Computed values

Within DFT (LDA), 2H-tungsten ditelluride [#194] is found to have a calculated bandgap of 0.85 eV. As measured, WTe2 (1T', 6-layer polytype) has a band gap of 0.06 eV (quantum spin Hall monolayer on bilayer graphene/6H-SiC, ARPES).
Within GAM, La3ScBiSb3 [Amm2] is found to have a calculated bandgap of 0.00 eV.